First-principles data

Compound & Symmetry & Theory & V/N [A^3/atom] \\
\hline
rhombohedral ordered Ga0.5Al0.5BO3 & R-3 & r2SCAN & 8.2 \\